- VW2GeSi5 (Fmm2, orthorhombic): MACE-MPA-0 (machine-learned potential) volume per atom 14 Å³/atom
- Sr3CaS4 (P4/mmm), (110) surface, 14.7 Å film: vdW-DF2 E_vac − E_CBM 2.4 eV
- SrIn5 (P6/mmm, hexagonal), (10-10) surface plane, 17.9 Å film: r2SCAN meta-GGA workfunction 4.1 eV
- γ-WO3, cadmium substituting for tungsten (Cd_W) (site 2 of 2), 1 in 8: DFT (PBEsol) (remark: doubtful) substitution energy E_sub 12.3 eV
- Y3CuO (Cmcm, orthorhombic): HSE06 hybrid DFT D(E) averaged from about 0.4 eV below to about 0.4 eV above EF 0.625 states/eV per atom
- Sr2Te5Se (Cmm2): DFT (PBEsol) volume per atom 31 Å³/atom
- Ti2MoAu (P4/mmm, tetragonal), (110) surface plane, 6.8 Å film: HSEsol D(E) averaged from about 0.2 eV below to about 0.2 eV above EF 0.513 states/eV per atom
- Cs4SSe (R-3m, rhombohedral), neutral antisite selenium on the sulfur sublattice (Se_S), 24-atom cell: HSE06 hybrid DFT computed largest energy gap near the Fermi level 2.732 eV, computed energy separation between the highest filled and lowest empty states 2.732 eV
- Mg3Ir2Ag, (110)-oriented slab, about 11 Å thick (on the ordered crystal's own axes), with Cu for the outermost Ag: HSE06 hybrid DFT workfunction 4.3 eV
- ZrTi2Mn (P4/mmm, tetragonal), (110) surface plane, 4.2 Å film: r2SCAN meta-GGA surface energy 1.9 J/m2
- CsTlF2 (C2/m), (001) surface, 10.8 Å film: r2SCAN meta-GGA E_vac − E_VBM 5.4 eV
- monoclinic La2SiO5, bismuth substituting for silicon (Bi_Si), 1 in 4: vdW-DF-C09 total spin magnetic moment of the cell 1 μ_B, maximum spin magnetic moment on a single atom 0.341 μ_B